crystal, symmetry, case, functional, average nearest-neighbor outward relaxation at the defect site [Å], largest displacement of a host atom [Å]
trigonal ordered AlAs0.5P0.5, P3m1, "neutral V_Al center (next to 3 As and 1 P), 36 atoms per supercell", DFT-PBE, -0.141, 0.162
orthorhombic ordered W0.5Mo0.5N, Pmc2_1, "neutral V_N center (next to 2 Mo and 4 W), 32 atoms per supercell", DFT-r2SCAN, -0.017, 0.086
monoclinic Al2GaInP4, Pm, "neutral P_Ga center, 32 atoms per supercell", DFT-PBEsol, 0.028, 0.086
hexagonal ordered W0.5Mo0.5Ru3, P-6m2, "neutral W_Ru center (site 2 of 2), 24 atoms per supercell", DFT-PBEsol, 0.019, 0.098